Task: estimate the TPSS result for B1 ZrN.
Answer: electronic DOS in a window of about ±0.2 eV centered on the Fermi energy 0.334 states/eV per atom and mean magnitude of the group velocity on the Fermi surface 10.17 10⁵ m/s